r2SCAN meta-GGA gives Ta5Fe in C2/m a nearest neighbours (Ta–Fe) of 2.73 Å and a nearest neighbours (Ta–Ta) of 2.78 Å.
r2SCAN+rVV10 predicts that Cs2TiI4Cl2 in C2/m, monoclinic has a nearest neighbours (Ti–Cl) of 2.31 Å, a nearest neighbours (Ti–I) of 2.78 Å and a nearest neighbours (Cs–Cl) of 3.59 Å.
r2SCAN meta-GGA gives the sodium bismuth cadmium oxide NaBiCd2O4 in I-4m2, tetragonal a nearest neighbours (Cd–O) of 2.28 Å, a nearest neighbours (Bi–O) of 2.36 Å and a nearest neighbours (Na–O) of 2.39 Å.
r2SCAN meta-GGA predicts that Ta2Ni2GeSi in Pmc2_1, orthorhombic has a nearest neighbours (Ni–Si) of 2.27 Å, a nearest neighbours (Ni–Ge) of 2.34 Å and a nearest neighbours (Ta–Si) of 2.63 Å.